Computed values

orthorhombic Hg1 Na1 Pd1 (Imma) by r²SCAN → DOS(E_F) (with SOC) 0.27 per eV per atom
La12Zn5Sn (Immm) by r²SCAN → DOS(E_F) (with SOC) 1.01 per eV per atom
orthorhombic Nb12 Sn3 Zn1 (Pmmm) by r²SCAN → DOS(E_F) (with SOC) 1.44 per eV per atom
tetragonal Cu1 Nb2 Pt9 (P4/mmm) by r²SCAN → DOS(E_F) (with SOC) 0.44 per eV per atom, cohesive energy including spin-orbit coupling 5.77 eV/atom